Task: estimate the r2SCAN result for La-doped tetragonal (P42/nmc) HfO2 with La on 6.25% of cation sites and compensating vacancies on 1.56% of O sites (film constrained in plane to the (111) net of the polar phase, biaxially strained by 0%, own lowest-energy orientation, alloy modeled by one Hf30La2O63 SQS) (remark: the same calculation in r2SCAN+rVV10 missed its lab check; the tetragonal cell is distorted, and is tetragonal only on average).
Answer: energy relative to the polar orthorhombic Pca2_1 film 31.2 meV per formula unit

Task: estimate the HSE06 on r2SCAN+rVV10 geometries result for the P21/c phase of ZrO2 (lattice-matched to the polar phase's (011) plane under +3% biaxial strain, in its own preferred orientation by energy) (remark: not checked against measurements).
Answer: energy relative to the polar orthorhombic Pca2_1 film -12.6 meV per formula unit

Q: What does LDA give for Sr-doped antipolar orthorhombic Pbca HfO2 with 6.25% Sr on the cation sites and 3.12% charge-compensating O vacancies on the O sites (film constrained in plane to the (111) net of the polar phase, biaxially strained by +2%, own lowest-energy orientation, alloy modeled by one Hf30Sr2O62 SQS) (remark: not checked against measurements; the polar phase is strongly distorted)?
A: The energy relative to the polar orthorhombic Pca2_1 film is -8.3 meV per formula unit.